Calculated properties

| Crystal | Space group | Case | Functional | Remark | Mean electron mass [electron masses] |
|---|---|---|---|---|---|
| thallium(I) astatide | #225 | - | HLE17 | - | 0.33 |
| alpha-trilithium nitride | - | +2.4% (0001) biaxial strain | TASK | - | 0.33 |
| SiGeS4 | I-4 | -3% biaxial strain in the (100) plane | DFT (LDA) | - | 0.92 |
| C16H8Te3 | #19 | - | r2SCAN+rVV10 | doubtful | 4.13 |
| C5H4N2O2 | P21/m | - | optB88-vdW | doubtful | 3.24 |
| HfSn2S6 | - | atomically thin sheet, ε_biax = +2.4% in plane | DFT-PBEsol | - | 0.66 |
| MgPb3Hg2Te6 | C2 | - | DFT-PBEsol | - | 0.58 |
| 1T-Gd2CCl2 | - | - | r2SCAN+SOC | - | 0.36 |
| ordered In0.375Ga0.625Se0.625S0.375 | #156 | (0001) in-plane biaxial strain of +1.5%, no out-of-plane cell relaxation | rev-vdW-DF2 | - | 0.10 |
| orthopyroxene magnesium metagermanate | - | -0.75% (001) biaxial strain | DFT-r2SCAN | - | 0.39 |
| ordered Sr0.5Ca0.5F2 | #123 | -2% (001) biaxial strain | DFT-HSE06 | - | 0.57 |
| C4H5N3O5 | P-1 | at 1 GPa | HISS | - | 3.73 |
| BaBF5 | Pmn21 | - | rSCAN | - | 0.58 |
| Al4BPAs4 | #44 | - | TASK | - | 0.33 |
| NaLa2O3H | #71 | - | r2SCAN+rVV10 | - | 0.86 |
| ruthenium tetraoxide | #15 | (100) in-plane biaxial strain of -3%, no out-of-plane cell relaxation | HSE06+D3(BJ) | - | 2.10 |
| Pb7S6Te | R-3m | - | DFT-r2SCAN | doubtful | 0.18 |
| ordered Ag2CdSi0.5Ge0.5S4 | #6 | -1% (001) biaxial strain | DFT-r2SCAN | - | 0.20 |
| Sr3AlO4F | #140 | - | DFT-PBEsol | - | 0.39 |
| silver gallium disulfide | #166 | +1.5% shear deformation between [11-20] and [1-100] | r2SCAN+rVV10 | doubtful | 0.32 |
| baddeleyite (zirconium(IV) oxide) | - | +6.75% shear deformation between [100] and [010] | mBJ | - | 2.27 |
| ZrSn2S4Se2 | C2/m | - | rev-vdW-DF2 | doubtful: the gap is so narrow that the bands may be inverted | 0.80 |
| C7H5Br2NO2 | P-1 | at 1 GPa | r2SCAN+D3(BJ)-ATM | doubtful | 5.22 |
| AgIrS2 | #164 | - | HISS | - | 0.31 |